one Li atom adsorbed on 6% biaxially tensile-strained free-standing monolayer h-BN with a single B vacancy, at the saddle point for penetration through the sheet
functional: r2SCAN+rVV10
distance from the sheet's mid-plane: 0.00 Å
Li Bader charge: 0.88 e
Hirshfeld spin moment of Li: 0.07 Bohr magnetons
net magnetic moment (spin): 2 Bohr magnetons
shortest Li–N distance d_min: 1.86 Å
ΔE_def(sheet): 0.16 eV